First-principles data

* In2Ga4P3Sb3 [Pmm2], neutral Ga vacancy (next to 4 P), 24-atom cell, from the pure elements: r2SCAN defect formation enthalpy ΔHf 3.74 eV
* ordered Ta0.5Nb0.5P [#7], neutral phosphorus-site vacancy (VP) (site 1 of 2), vs. pure elements, 32 atoms/cell: PET-OMAD-S+D3(BJ) (machine-learned potential) defect formation enthalpy ΔHf 4.71 eV
* CoMo2 [#140], (101) surface plane, slab thickness = 7.4 Å: PBE electronic density of states near the Fermi level (within about 0.2 eV) 1.222 states/eV per atom
* NiPdGeSi [#25], (110) surface plane, slab thickness = 4.6 Å: PBE electronic density of states near the Fermi level (within about 0.2 eV) 0.294 states/eV per atom
* NbYO4 [#13]: r2SCAN E_form -3.52 eV atom⁻¹
* SnHfS4 [#74], (110) surface plane, slab thickness = 5.1 Å: r2SCAN ionization potential (IP) 6.25 eV
* HgTe [P3221], neutral Te vacancy, under +2.25% of biaxial strain in the (0001) plane, 24-atom cell: PBEsol theoretical largest gap near EF 0.634 eV, theoretical energy separation between the highest filled and lowest empty states 0.634 eV; vs observed: undoped HgTe (zincblende, F-43m): band gap 0.0 eV (298 K, zero-gap, direct)
* Sn3Si8Ge [P31m]: PBEsol energy relative to the composition-weighted average of SnGe3 and SnSi3 in their P3m1 forms 4.616 meV/atom